First-principles data

1. ordered CdS0.25Se0.75 [P4/mmm, no. 123]: HSE06 calculated energy gap 0.41 eV